Simulation summary

ThIr3B in Pm-3m, (110) surface by DFT (r2SCAN) => WF 4.21 eV
ThCr2Si2-type BaPd2As2 in I4/mmm, (112) face by DFT (r2SCAN) => surface formation energy 0.57 J/m^2